Calculated properties

Crystal, Space group, Functional, Result
Ca3In2Ga2, "C2/m, No. 12", DFT (r2SCAN), unscreened free-electron (Drude) plasma energy 3.37 eV; smallest principal value of unscreened ħω_p 1.75 eV; lowest plasmon energy 11.46 eV; −ε_1/ε_2 at 633 nm 0.13; solar absorptance α_s (opaque) 44 %; VLT (10 nm film) 27 %
I-Cu2MoS4, "I-42m, No. 121", r2SCAN+rVV10, incompressibility 33 GPa